| crystal | symmetry | functional | remark | formation enthalpy [eV per atom] |
|---|---|---|---|---|
| Sc2P | P4/nmm, tetragonal | BEEF-vdW | - | -1.03 |
| In4NP2As | Pm, monoclinic | DFT (PBEsol) | - | -0.06 |
| Li2TlPO4 | I-42m | DFT-LDA | doubtful: it includes the strain energy of another functional's geometry | -2.28 |
| HgSb2F8 | C2/m, monoclinic | DFT (PBEsol) | - | -2.05 |
| Sc3Ir2In3 | P-62m | vdW-DF-cx | doubtful: it includes the strain energy of another functional's geometry | -0.69 |
| Sc2NiAs | Amm2, orthorhombic | DFT-LDA | doubtful: it includes the strain energy of another functional's geometry | -0.95 |
| MgGeN2 | I-42d | DFT (PBEsol) | - | -0.68 |
| Nb2Pt | P4/nmm | rev-vdW-DF2 | - | -0.38 |
| Mg2B2C | C2/m | DFT (PBEsol) | - | 0.38 |
| ZrZnAl2 | P4/mmm, tetragonal | OFR2 | - | -0.50 |
| Y2S2Te | Immm | HSE06 hybrid DFT | - | -2.13 |
| MgPb2Sn2Se5 | Imm2, orthorhombic | MACE-MPA-0 (machine-learned potential) | - | -0.62 |